Calculations on Hf3AlC (Cmcm) with HSE06 yield a theoretical band gap of 0.00 eV.
With HSE06, we obtain for AuSb (Pnma, #62) a density of states within about 0.4 eV of the Fermi level of 0.329 states/eV per atom.
Calculations on double hexagonal close-packed FeH(11-20) (6.5 Å thick layer) with HISS yield a net moment of 1.44 μB per atom.
With PBEsol, we obtain for Ge substituting for In (site 1 of 2) in CsInBr3 (R-3) (1 in 6) (remark: doubtful: the moment doesn't fit the electron count, so bands are partly filled on this k-mesh) a net spin moment of the cell of 0.513 μB and a largest spin moment on one atom of 0.053 μB.
With r2SCAN, we obtain for Cl6Rb2Ta(111) (Fm-3m, #225) (17.2 Å thick layer) a mean distance to the nearest neighbour of 2.650 Å, a distance between the film's outermost nuclei of 14.43 Å and a shortest distance between two atoms of 2.401 Å.
With r²SCAN+SOC, we obtain for Zr substituting for Ta in rock-salt TaC (Fm-3m) (1 in 27) a substitution energy of -0.84 eV.
With HSE06, we obtain for a neutral Ta-on-Al antisite defect (TaAl) (next to 8 Ru) in Al2IrRu3Ta2 (P4mm, #99) (32 atoms per supercell) a density of states within about 0.4 eV of the Fermi level of 0.452 states/eV per atom.
With optB88-vdW, we obtain for a neutral Ni-on-Sb antisite defect (NiSb) (5-fold site) in La2NiPd4Sb3 (P-4m2, #115) (30-atom simulation cell, with respect to the elemental phases) (remark: doubtful: it includes the strain energy of another functional's geometry) a defect formation energy of 1.93 eV.